{"formula": "KSbSe2", "sg": "P2/c", "case": "(001) surface, 18.8 Å film", "xc": "HSE06@PBE", "ionisation energy [eV]": 5.32}
{"formula": "alpha-MoTe2", "case": "sheet, 1-layer-thick film", "xc": "HSE06@PBE", "ionisation energy [eV]": 4.97, "observed": "MoTe2 (P63/mmc): ionisation energy 4.9 eV ((0001) face, photoemission)"}
{"formula": "rhombohedral CdHgSSe", "sg": "R3m", "case": "(11-20) surface plane, 4.2 Å thin film", "xc": "HSEsol", "ionisation energy [eV]": 6.20}
{"formula": "InAlPSb", "sg": "P3m1", "case": "(11-20) surface, 6.4 Å film", "xc": "PBEsol", "ionisation energy [eV]": 5.17}
{"formula": "MgZn2O3", "sg": "P3m1", "case": "(11-20) surface, 4.8 Å film", "xc": "PBE+D3(BJ)", "ionisation energy [eV]": 5.71}
{"formula": "GaAlTe2", "case": "neutral Al-on-Ga antisite in a sheet, with -0.8% equibiaxial in-plane strain applied to a 36-atom cell", "xc": "PBEsol", "remark": "doubtful", "ionisation energy [eV]": 5.47}
{"formula": "wurtzite CdO", "case": "(10-10) surface plane, 9.4 Å thin film", "xc": "PBEsol", "ionisation energy [eV]": 5.71}
{"formula": "Sc4SeS5", "case": "neutral S vacancy (site 1 of 5) in a sheet, 30-atom supercell", "xc": "optB88-vdW", "remark": "doubtful", "ionisation energy [eV]": 5.48}